Calculated properties

Task: estimate the PBE result for NaLiZrMoO6 (R3).
Answer: ρ 4.407 g/cm³, average nearest-neighbor distance 1.985 Å, lattice parameter along the a axis 5.378 Å, lattice constant c 14.13 Å, average distance d_avg from Li to the 3 nearest atoms 2.144 Å and average distance d_avg from Na to the 3 nearest atoms 2.324 Å

Task: estimate the PBEsol result for a (10-10)-oriented 2H-carborundum surface (8.0 Å film, hydrogen-capped).
Answer: calculated lowest direct band-gap energy E_dir 3.059 eV
As measured, bulk SiC (3C, F-43m) has a smallest direct gap of 6.0 eV (298 K).

Task: estimate the LDA result for a (0001)-oriented 4H-germanium surface (6.7 Å film, hydrogen-capped).
Answer: EA 3.24 eV

Q: What does PBE give for a (100)-oriented PtNiSi2 surface (#31) (5.3 Å film)?
A: The surface energy is 1.53 J m-2.

Task: estimate the HSEsol result for a (11-20)-oriented NaBeAs surface (#194) (7.6 Å film).
Answer: EA 2.78 eV

Task: estimate the PBEsol result for a Vac(Ga)^{0} center (site 2 of 3) in In2Ga3AlP6 (#156) (36-atom cell) (remark: doubtful: the moment doesn't fit the electron count, so bands are partly filled on this k-mesh).
Answer: calculated largest energy gap near the Fermi level 0.624 eV and calculated electronic gap between occupied and empty levels 0.000 eV

Task: estimate the r²SCAN result for a Vac(Pt)^{0} center in platinum (#225) (27-atom cell, from the pure elements).
Answer: formation enthalpy 0.55 eV
Experimentally, Pt (fcc, Fm-3m) has a vacancy formation energy of 1.51 eV (monovacancy, quenching).

Q: What does PBE+D3(BJ) give for a sheet of Sn3S2Se4 (Cm) (2 layers)?
A: The average nearest-neighbor distance is 2.651 Å, the vertical height h between the lowest and highest atoms is 9.200 Å and the mean interlayer distance is 5.962 Å.

Task: estimate the PBE result for Al5P4As (R3m).
Answer: lowest ω_opt(Γ) (< 0 if imaginary) 63.06 1/cm

Q: What does PBEsol give for a Bi(Ge) center in quartz-type germanium(IV) oxide (16.7% Bi)?
A: The lattice parameter along the a axis is 5.018 Å, the lattice constant c is 6.045 Å, the mean dopant–neighbour distance over the 4 closest atoms is 2.133 Å and the volumetric strain based on volume per atom is 6.463 %.

Task: estimate the PBE+D3(BJ) result for an Al(Si) center in silicon(IV) selenide (#15) (1 in 12).
Answer: calculated largest energy gap near the Fermi level 1.472 eV and calculated electronic gap between occupied and empty levels 0.000 eV
Measurements on undoped SiSe2 (phase not stated) find a band gap of 2.4 eV.

Q: What does revPBE give for a (001)-oriented rutile-type silicon(IV) oxide surface (6.7 Å film)?
A: The EA is 4.40 eV.
Experiment gives SiO2 (amorphous) an electron affinity of 0.9 eV (300 K, approximate).